formula, space group, case, method, V/N [Å³ per atom]
K2CaSnGeS4, Cm, -, r²SCAN, 26.3
trigonal As2EuMg2, "P-3m1, no. 164", -0.5% biaxial strain in the (0001) plane, r²SCAN, 24.1
hexagonal AlAu2Hf, "P6_3/mmc, no. 194", -, PET-OMat-S (machine-learned potential), 18.5
tetragonal ordered In0.5Al0.5Sn, "P4/mmm, no. 123", -, r²SCAN, 24.7